## As replacing Si at the metastable variant of the coincidence interface between C54-phase TiSi2(001) and wurtzite AlN(000-1) with N termination, Si-site substitutional, d = 3.2 Å from the interface plane, solute density 1 per 0.79 nm², commensurate at 4:9 surface cells, rotated through 0.1°, AlN lattice strained by 2.5% and 1.9%, axes labelled so a < b < c
r2SCAN meta-GGA results
remark: not checked against measurements; an idealized interface, with no sites tried inside the AlN; the clean interface may be only metastable
ΔE_seg from a substitutional site in bulk TiSi2 (negative = attractive): -0.18 eV

## Sn substituting for Si at the (113) twin boundary in C54 TiSi2, substituting for Si 2.1 Å from the boundary plane, one solute atom per 0.72 nm², with a the shortest axis and c the longest
r2SCAN meta-GGA results
remark: not checked against measurements
ΔE_seg from a substitutional site in bulk TiSi2 (negative = attractive): -0.33 eV

## Ni-for-Si substitution at the coherent TiSi2(C54)(001)/O-terminated SiO2(α-quartz)(0001) interface, substituting for Si 0.4 Å from the interface plane, towards the SiO2, one solute atom per 0.59 nm², matched at 1:1 surface cells, rotated by 0.1°, SiO2 strained by -2.9% and -3.4%, with a the shortest axis and c the longest
r2SCAN meta-GGA results
remark: not checked against measurements; an idealized interface, with no sites tried inside the SiO2
ΔE_seg from a substitutional site in bulk TiSi2 (negative = attractive): -1.58 eV

## Mn substituting for Ti at the coincidence interface of C54 TiSi2(001) with two sheets of graphene, substituting for Ti 3.7 Å from the interface plane, one solute atom per 0.59 nm², matched at 1:4 surface cells, rotated by 0.1°, graphene strained by -2.8% and -3.4%, with a the shortest axis and c the longest
r2SCAN+rVV10 results
remark: not checked against measurements; an idealized interface, with no sites tried inside the graphene
ΔE_seg from a substitutional site in bulk TiSi2 (negative = attractive): 0.02 eV

## P substituting for Si at the coincidence interface of C54 TiSi2(001) with Ti-terminated TiN(111), substituting on the most open Si site, one solute atom per 1.38 nm², matched at 7:19 surface cells, rotated by 4.2°, TiN strained by -3.1% and -3.6%, with a the shortest axis and c the longest
r2SCAN meta-GGA results
remark: not checked against measurements; an idealized interface, with no sites tried inside the TiN; may not be fully relaxed; the host has moments that may be an artifact; the interface was relaxed in a higher electronic state
ΔE_seg from a substitutional site in bulk TiSi2 (negative = attractive): -0.02 eV

## Ta substituting for Ti at the coincidence interface of C54 TiSi2(001) with Si-terminated 3C-SiC(111), solute density one per 0.59 nm², 3:7 coincidence cell, 10.7° rotation, SiC strained by 1.6% and 1%, cell setting with a shortest and c longest
r2SCAN meta-GGA results
remark: not checked against measurements; an idealized interface, with no sites tried inside the SiC
segregation energy at the most stable site, relative to a substitutional site in bulk TiSi2 (negative = favorable segregation): 0.15 eV

## substitutional Cl_Si at the coincidence-site interface of C54-structure TiSi2(001) with bcc-Ta(110), substituting for Si 0.8 Å from the interface plane, one solute atom per 1.18 nm², matched at 6:15 surface cells, rotated by 10.7°, Ta strained by 1.6% and 0.2%, with a the shortest axis and c the longest
r2SCAN meta-GGA results
remark: not checked against measurements; an idealized interface, with no sites tried inside the Ta
ΔE_seg from a substitutional site in bulk TiSi2 (negative = attractive): -1.03 eV